Within PET-MAD-S 1.6 (machine-learned potential), ordered In0.5Ga0.5Te (R-3m, No. 166) is found to have a formation enthalpy of -0.32 eV per atom.
Ca2PtNiGe2 (P-4m2, No. 115) was studied in PET-OMat-S (machine-learned potential), where its formation enthalpy equals -0.64 eV per atom.
Within r2SCAN+D3(BJ), Cs4TeSeS4 (Cm, No. 8) (remark: doubtful: it includes the strain energy of another functional's geometry) is found to have a formation enthalpy of -1.07 eV per atom.
ordered Zr1.5Hf0.5N (Amm2, No. 38) was studied in WC (remark: doubtful: it includes the strain energy of another functional's geometry), where its formation enthalpy equals -1.38 eV per atom.
Within SevenNet-0+D3(BJ) (machine-learned potential), Ti3TeO5 (P31m, No. 157) is found to have a formation enthalpy of -2.54 eV per atom.
Within hybrid DFT (HSE06), BeCdSn2Sb4 (I-42m, No. 121) is found to have a formation enthalpy of -0.06 eV per atom.
MgIn2GeN4 (I-42m) was studied in DFT-PBEsol, where its formation enthalpy equals -0.30 eV per atom.
Within PET-MAD-S 1.6 (machine-learned potential), Ti2ReB2 (P4/mbm, No. 127) is found to have a formation enthalpy of -0.93 eV per atom.
YAgSeS (P3m1) (2 + 2 superlattice) was studied in PET-OMAD-S (machine-learned potential), where its formation enthalpy equals -1.28 eV per atom.
Within hybrid DFT (HSE06), HfTiAgCu (P4mm) (remark: doubtful: it includes the strain energy of another functional's geometry) is found to have a formation enthalpy of -0.07 eV per atom.
CdY4Zn2Al (R-3m, No. 166) was studied in DFT (LDA) (remark: doubtful: it includes the strain energy of another functional's geometry), where its formation enthalpy equals -0.36 eV per atom.
Within mBEEF, ordered Rb2S0.5Se0.5 (P4/mmm, No. 123) is found to have a formation enthalpy of -1.22 eV per atom.
BaSrICl3 (R3m) was studied in DFT (LDA) (remark: doubtful: it includes the strain energy of another functional's geometry), where its formation enthalpy equals -2.55 eV per atom.
Hf2SnTiO8 (Cmm2, No. 35) was studied in DFT-PBEsol, where its formation enthalpy equals -2.94 eV per atom.
Within rev-vdW-DF2, Li2In (I4/mmm) is found to have a formation enthalpy of -0.28 eV per atom.
Within RPA@r2SCAN, WPt2 (I4/mmm) is found to have a formation enthalpy of -0.23 eV per atom.
Within DFT-PBEsol, CoAlO3 (R-3, No. 148) is found to have a formation enthalpy of -2.03 eV per atom.
InAl3P2Sb2 (P-4m2, No. 115) was studied in DFT-PBEsol, where its formation enthalpy equals -0.22 eV per atom.
NaTl3Br4 (Cmmm, No. 65) was studied in DFT (r2SCAN), where its formation enthalpy equals -1.25 eV per atom.
Within DFT (LDA), Nb2Pt (I4/mcm, No. 140) (remark: doubtful: it includes the strain energy of another functional's geometry) is found to have a formation enthalpy of -0.37 eV per atom.
Within DFT (r2SCAN), ZrSnTe4 (P2/m, No. 10) (remark: doubtful: it includes the strain energy of another functional's geometry) is found to have a formation enthalpy of -0.56 eV per atom.
PdNiIn2 (Fm-3m, No. 225) was studied in PET-OMat-S (machine-learned potential), where its formation enthalpy equals -0.27 eV per atom.
Within hybrid DFT (HSE06), HgInGaTe4 (I-4, No. 82) is found to have a formation enthalpy of -0.41 eV per atom.
CsGeSbI6 (P312, No. 149) was studied in DFT (r2SCAN), where its formation enthalpy equals -0.82 eV per atom.